Formula	Symmetry	Functional	Surface energy σ [J/m²]
Sc6Ru8Ir8Si7(110) slab	Fm-3m, No. 225	r²SCAN	2.08